compound	space group	method	result
Mg2NaInSe4	Cm	PET-MAD-S 1.6 (machine-learned potential)	G_VRH 12.00 GPa; Young's modulus (Voigt–Reuss–Hill average) 32.41 GPa; ν_VRH 0.351; polycrystalline P-wave velocity 3.750 km s⁻¹; S-wave velocity of the polycrystalline material 1.798 km s⁻¹; Debye temperature from elastic wave velocities 198.0 K
K2NbBiO6	Fm-3m	PBEsol	G_VRH 97.70 GPa; Young's modulus (Voigt–Reuss–Hill average) 240.2 GPa; C11 337.1 GPa; C12 53.12 GPa; C44 75.77 GPa
Ba4NaCuO6	C2/m	HSE06	G_VRH 34.77 GPa; Young's modulus (Voigt–Reuss–Hill average) 90.04 GPa; Γ-point frequency of the computational cell's topmost phonon branch 600.5 cm-1; ν_VRH 0.295; polycrystalline P-wave velocity 4.560 km s⁻¹; S-wave velocity of the polycrystalline material 2.459 km s⁻¹
Rb2LiLuF6	Fm-3m	PET-MAD-S 1.6 (machine-learned potential)	G_VRH 22.76 GPa; Young's modulus (Voigt–Reuss–Hill average) 58.61 GPa; C11 64.70 GPa; C12 36.61 GPa; C44 31.46 GPa; ν_VRH 0.287
Ag4Zn2Si2Se7S	P1	r2SCAN	G_VRH 17.83 GPa; Young's modulus (Voigt–Reuss–Hill average) 48.44 GPa; Γ-point frequency of the computational cell's topmost phonon branch 472.5 cm-1; mixing energy relative to Ag2ZnSiS4 and Ag2ZnSiSe4 in the Pc structure 0.233 meV atom⁻¹; ν_VRH 0.358; polycrystalline P-wave velocity 3.919 km s⁻¹
CsSr2SbO	P4/mmm	MACE-MPA-0 (machine-learned potential)	G_VRH 19.65 GPa; Young's modulus (Voigt–Reuss–Hill average) 50.01 GPa; C11 62.86 GPa; C12 38.01 GPa; C13 10.90 GPa; C33 84.63 GPa
Mo2PtCo	Pmm2	PET-OMat-S (machine-learned potential)	G_VRH 100.2 GPa; Young's modulus (Voigt–Reuss–Hill average) 263.2 GPa; ν_VRH 0.314; polycrystalline P-wave velocity 5.328 km s⁻¹; S-wave velocity of the polycrystalline material 2.776 km s⁻¹; Debye temperature from elastic wave velocities 381.6 K
Ba2ZnAl7	P-4m2	HSE06	G_VRH 33.05 GPa; Young's modulus (Voigt–Reuss–Hill average) 82.27 GPa; C11 101.4 GPa; C12 20.96 GPa; C13 32.39 GPa; C33 111.2 GPa
TaNbAsP	Pmm2	SevenNet-l3i5 (machine-learned potential)	G_VRH 84.56 GPa; Young's modulus (Voigt–Reuss–Hill average) 220.3 GPa; ν_VRH 0.302; polycrystalline P-wave velocity 5.671 km s⁻¹; S-wave velocity of the polycrystalline material 3.018 km s⁻¹; Debye temperature from elastic wave velocities 390.6 K
LaNdIn2O2	Imma	SevenNet-0 (machine-learned potential)	G_VRH 16.15 GPa; Young's modulus (Voigt–Reuss–Hill average) 44.26 GPa; Γ-point frequency of the computational cell's topmost phonon branch 408.1 cm-1; mixing energy relative to LaInO and NdInO in the P4/nmm structure 3.611 meV atom⁻¹; ν_VRH 0.370; polycrystalline P-wave velocity 3.472 km s⁻¹
Ba2CuO2F	R-3m	PBEsol	G_VRH 13.43 GPa; Young's modulus (Voigt–Reuss–Hill average) 36.97 GPa; C11 81.61 GPa; C12 53.88 GPa; C13 38.52 GPa
BaCaIrGa	R3m	PET-OMAD-S (machine-learned potential)	G_VRH 15.95 GPa; Young's modulus (Voigt–Reuss–Hill average) 42.73 GPa; C11 66.18 GPa; C12 41.12 GPa; C13 23.09 GPa; C33 92.28 GPa